Within r²SCAN+U, Cr₅O₂(PO₄)₂ in P1̄, No. 2 is found to have a bulk modulus of 68 GPa.
Within r2SCAN, Pt6CuGa2 in P42/mnm is found to have an energy of formation of -0.4 eV/atom.
Within r²SCAN+rVV10 shifted to the HSE06 gap, Cs₅LiAs₂ (cesium lithium arsenide) in P6₃/mmc, No. 194 is found to have a refractive index at long wavelengths of 2.51, an electronic permittivity of 6.31, a refractive index at 589 nm of 2.60, a birefringence at long wavelengths of 0.009, a birefringence at 589 nm of 0.626 and an onset of direct absorption at 1 per μm of 1.38 eV.
Within r2SCAN, intermetallic Mn₂Pt₉In in P4/mmm, No. 123 is found to have a plasma frequency of 4.67 eV, a rms Fermi velocity of 4.04 ×10⁵ m/s, a resistivity times mean free path of 10.3 ×10⁻¹⁶ Ω m², a lowest plasma frequency of 4.17 eV, a highest plasma frequency of 4.91 eV and a resistivity times mean free path along best axis of 9.40 ×10⁻¹⁶ Ω m².
Mg₂FeI₆ (magnesium iron iodide) in C2/m, No. 12 was studied in r²SCAN+U+rVV10 shifted to the HSE06 gap, where its refractive index at 589 nm (at 4° from c) equals 2.13, its refractive index at 589 nm (nearly perpendicular to the bc plane) equals 2.18 and its refractive index at 589 nm (along b) equals 2.20.
Within r2SCAN, intermetallic Ca₂Pd₅Cu₅ in Pmmm, No. 47 is found to have a width of hyperbolic range of 0.00 eV and a mean interband ε2 from 800 to 2500 nm of 28.
Within r2SCAN, Zr₃CuO (zirconium copper oxide) in Cmcm, No. 63 is found to have a unscreened plasma energy of free electrons of 3.07 eV, a least unscreened plasma energy over polarisations of 2.19 eV, a lowest plasmon of 15.11 eV, a plasmonic quality −ε1/ε2 at 633 nm of 0.05, a sunlight absorbed by an opaque piece of 45 % and a daylight through a 10 nm film of 23 %.
CuPt4S8 in R-3m was studied in r2SCAN, where its states at the Fermi level equals 0.18 per eV per atom.
Rb₄PbO₃ (rubidium lead oxide) in Pbca, No. 61 was studied in HSE06, where its theoretical band gap equals 3.2 eV.
Within r²SCAN+rVV10, ScInTe₃ (scandium indium telluride) in Cmc2₁, No. 36 is found to have an electron mass (along c) of 0.22 m_e and an electron mass (along a) of 0.85 m_e.
Within r2SCAN, intermetallic Ti₈FeRh₃ in P4/mmm, No. 123 is found to have an energy of formation of -0.5 eV/atom.
Within r²SCAN+rVV10, Rb₄ScSbCl₁₂ in P4/mmm, No. 123 is found to have an energy above hull of 0.0 meV/atom, a cohesive energy of 3.43 eV/atom, a density of 3.10 g/cm³ and a formation energy with spin-orbit coupling of -1.980 eV/atom.
Within r2SCAN, Ni₆Ga₈Si (nickel gallium silicide) in R3̄, No. 148 is found to have a volume of 13 Å³/atom.
HgMnF₂ (mercury manganese fluoride) in R3̄m, No. 166 was studied in r²SCAN+U+rVV10, where its interband ε2 (0.5 eV) equals 0.00, its interband ε2 (0.75 eV) equals 0.00, its interband ε2 (1 eV) equals 0.00, its interband ε2 (1.25 eV) equals 0.20, its interband ε2 (1.5 eV) equals 15 and its interband ε2 (2 eV) equals 10.
Within r2SCAN, Zn3Al2 in R-3m is found to have a shear modulus of 35.7 GPa, a Young's modulus of 94.3 GPa, a Poisson ratio of 0.32, a density of 5.50 g/cm³, a hydrostatic bulk modulus of 84.4 GPa and a universal anisotropy index of 2.6.
Within r2SCAN, intermetallic BaIn₁₁ in I4₁/amd, No. 141 is found to have a nearest neighbours (In–In) of 3.00 Å and a nearest neighbours (Ba–In) of 3.90 Å.
intermetallic La₃Ir₇Cu₂ in R3̄m, No. 166 was studied in r2SCAN, where its energy of formation equals -0.6 eV/atom.
Within r2SCAN, BeP₂ (beryllium phosphide) in C2/c, No. 15 is found to have a hole mass (along b) of 0.35 m_e, a hole mass (at 3° from a) of 0.35 m_e and a hole mass (at 3° from the normal to the ab plane) of 0.43 m_e.
intermetallic La₂Au₂Sn in Immm, No. 71 was studied in r2SCAN, where its permittivity at 633 nm (ε1) equals -4.8 and its permittivity at 633 nm (ε2) equals 14.
La2PdSi in Amm2 was studied in r2SCAN, where its electrons per atom (filled shells, Si 3p) equals 3.0 and its band centre from the Fermi level (filled shells, Si 3p) equals -1.91 eV.
Na₂Pb₃ThTe₆ (sodium lead thorium telluride) in C2/m, No. 12 was studied in r²SCAN+rVV10, where its energy above hull equals 13 meV/atom, its cohesive energy equals 3.65 eV/atom, its density equals 6.85 g/cm³ and its formation energy with spin-orbit coupling equals -0.856 eV/atom.
intermetallic Ti₅Rh₄Cu in P4/mmm, No. 123 was studied in r2SCAN, where its unscreened plasma energy of free electrons equals 4.29 eV, its least unscreened plasma energy over polarisations equals 1.99 eV, its lowest plasmon equals 11.78 eV, its sunlight absorbed by an opaque piece equals 43 %, its daylight through a 10 nm film equals 38 % and its width of hyperbolic range equals 0.00 eV.
Within r2SCAN, MgHfPd4Zn2 in P4/mmm is found to have a colour CIELAB (L*) of 73, a colour CIELAB (a*) of 6, a colour CIELAB (b*) of 5 and a colour CIELAB (C*) of 8.
Within r²SCAN shifted to the HSE06 gap, CsYZnO₃ (cesium yttrium zinc oxide) in Cmcm, No. 63 is found to have a refractive index at 589 nm (along a) of 1.88, a refractive index at 589 nm (along b) of 1.80 and a refractive index at 589 nm (along c) of 1.87.